Calculated properties

With r²SCAN+rVV10, we obtain for C16H13ClOS (Cc) a hole effective mass along [010] of 2.6 m₀ and a hole effective mass along the c axis of 8.1 m₀.